{"formula": "PdNiCo", "sg": "C2/m", "xc": "r²SCAN+SOC", "orbital magnetic moment of palladium with spins along [1 0 0.55] [μB]": 0.029, "orbital magnetic moment of palladium with spins along [−0.01 0 1] [μB]": 0.024}